First-principles data

When Al_{Mg}-B_{Mg} in MgO (magnesium oxide) (charge +1, spin 1/2, about Cs symmetry, nucleus: Mg with 6 O at 2.04 to 2.12 Å and 1 B at 2.53 Å, 2.53 Å from the atom with the most spin) is calculated with r2SCAN on HSE06 geometries (remark: the isotropic part lacks core polarization), the isotropic part of the ²⁵Mg hyperfine tensor is -4.12 MHz and the axial component b of the ²⁵Mg hyperfine tensor (A∥ = A_iso + 2b) is -0.14 MHz.